Computed values

Calculations on the (101) surface of tetragonal Pd4Ag3 (I4/mmm, No. 139) (8.3 Å thick) with HSE06 (remark: doubtful: it includes the strain energy of another functional's geometry) yield a surface energy of 1.27 J/m².

Calculations on the (010) surface of monoclinic TiWNi2Si2 (P21/m, No. 11) (9.0 Å thick) with optB86b-vdW (remark: doubtful: it includes the strain energy of another functional's geometry) yield a surface energy of 2.85 J/m².

With r²SCAN, we obtain for the (10-10) surface of hexagonal CsMnBr3 (P63/mmc, No. 194) (13.1 Å thick) (remark: not the ground state) a surface energy of 0.11 J/m².

Calculations on the (010) surface of Pb4SnS2Se3 (Cm) (6.4 Å film) with r2SCAN+rVV10+SOC (remark: doubtful: it includes the strain energy of another functional's geometry) yield a surface energy of 0.53 J/m².

With r2SCAN+SOC, we obtain for the (010) surface of Si4C3Ge (Pmc21) (11.3 Å film) (remark: doubtful: it includes the strain energy of another functional's geometry) a surface energy of 1.57 J/m².

Calculations on the (11-20) surface of trigonal K6O2Se (P-31m, No. 162) (13.8 Å thick) with LDA (remark: doubtful: it includes the strain energy of another functional's geometry) yield a surface energy of 0.36 J/m².

With r2SCAN+SOC, we obtain for the (110) surface of WMo9 (P4/mmm) (4.4 Å film) (remark: doubtful: it includes the strain energy of another functional's geometry) a surface energy of 2.94 J/m².

With GGA-PBEsol, we obtain for the (001) surface of orthorhombic CaNiGa2 (Cmcm, No. 63) (17.2 Å thick) a surface energy of 1.33 J/m².

Calculations on the (10-10) surface of hexagonal Pd2Sn (P-62m, No. 189) (12.8 Å thick) with GGA-PBEsol yield a surface energy of 1.47 J/m².

Calculations on the (110) surface of TiRh4Al5 (P4/mmm) (8.3 Å film) with PET-OMAD-S (machine-learned potential) yield a surface energy of 1.89 J/m².

With r2SCAN+rVV10, we obtain for the (100) surface of tetragonal CaCo2B2N (I4/mmm, No. 139) (3.4 Å thick) a surface energy of 2.26 J/m².

With r²SCAN, we obtain for the (100) surface of orthorhombic ordered In0.2Ga0.6Al0.2P (Imm2, No. 44) (7.8 Å thick) a surface energy of 0.87 J/m².

With r²SCAN, we obtain for the (10-10) surface of hexagonal Hf6VAs2 (P-62m, No. 189) (19.1 Å thick) a surface energy of 1.53 J/m².

Calculations on the (100) surface of tetragonal Zr2Co2Au (P4/mbm, No. 127) (3.4 Å thick) with SevenNet-l3i5 (machine-learned potential) yield a surface energy of 1.71 J/m².

With HISS, we obtain for the (110) surface of tetragonal Zr5Rh4Cu (P4/mmm, No. 123) (9.3 Å thick) (remark: doubtful: it includes the strain energy of another functional's geometry) a surface energy of 1.50 J/m².

Calculations on the (0001) surface of Ti2W3 (R-3m) (9.1 Å film) with MACE-MPA-0 (machine-learned potential) yield a surface energy of 2.68 J/m².